Computed values

Task: estimate the r2SCAN+rVV10 result for single Mo adatom on a free-standing pristine 1H-WS₂ monolayer (remark: this method missed its lab check).
Answer: energy relative to the free atom (at the transition state for passing through) 2.31 eV and energy relative to bulk Mo (at the transition state for passing through) 8.30 eV

Task: estimate the RPBE-D3(0) on r2SCAN+rVV10 geometries result for Se/1H-WS₂ (one Se atom, free-standing monolayer, one top-side V_S) (remark: r2SCAN+rVV10 missed the one such barrier measured; bonds of the sheet break open; the guest pulls one of the sheet's atoms from its place; partly strain, at r2SCAN+rVV10's lattice constant).
Answer: energy relative to the free atom (at the transition state for passing through) 3.11 eV

Task: estimate the HSE06+rVV10 on r2SCAN+rVV10 geometries result for one Ru atom adsorbed on free-standing monolayer h-BN with a six-atom (one-ring) hole whose 6 rim atoms are each capped by one H (remark: the same calculation in r2SCAN+rVV10 missed its lab check; the atom pulls one of the sheet's from its place).
Answer: energy relative to the free atom (at the transition state for passing through) -0.97 eV and energy relative to an adatom on the pristine sheet (at the transition state for passing through) -0.17 eV

Q: What does RPBE on r2SCAN+rVV10 geometries give for 1T-TiS₂ monolayer, free-standing, with adjacent upper-face and lower-face S vacancies at minimum separation and one In atom (remark: the same calculation in r2SCAN+rVV10 missed its lab check; includes a lasting relaxation of the sheet; the empty opening is metastable)?
A: The energy relative to the free atom (at the transition state for passing through) is -0.53 eV and the energy relative to an adatom on the pristine sheet (at the transition state for passing through) is 1.85 eV.